Calculated properties

We ran r2SCAN+rVV10 on C₁₁H₁₀ClNO₂S (P1̄, #2) and found that its elastic tensor component C11 is 15.6 GPa, its elastic tensor component C12 is 6.2 GPa, its elastic tensor component C13 is 7.9 GPa, its elastic tensor component C22 is 24.9 GPa, its elastic tensor component C23 is 8.2 GPa and its elastic tensor component C33 is 28.0 GPa.
When Cs₄RbReO₆ (C2/m, #12) is calculated with DFT-r2SCAN, the hole effective mass at 8° from [101] is 3.8 m₀, the hole mass along the b-axis is 7.7 m₀ and the hole effective mass at 11° from [101̄] is 11 m₀.
When TlAtBr₂ (R3̄m, #166) is calculated with r2SCAN+rVV10, the volume is 45.1 A^3/atom.
When InSnTe₃ (C2/m, #12) is calculated with r2SCAN+rVV10, the mass density is 6.29 g/cm^3.
We ran DFT-r2SCAN on La₅Zr₃N₈ (R3̄m, #166) and found that its K0 is 172 GPa.
When C₁₂H₁₃CuN₃O₈ (P1̄, #2) is calculated with r2SCAN+rVV10, the shortest H–O bond length is 0.98 Å, the shortest N–H bond length is 1.02 Å, the shortest H–C bond length is 1.08 Å, the shortest N–O bond length is 1.23 Å, the shortest C–O bond length is 1.24 Å and the shortest N–C bond length is 1.34 Å.
When Y₆NiRu₅ (Cmmm, #65) is calculated with DFT-r2SCAN, the volume is 19.5 A^3/atom.
When Rb₂GdYS₄ (P3̄m1, #164) is calculated with r2SCAN+rVV10, the mean Gd spin moment together with the spin it induces in its surroundings is 7 μ_B.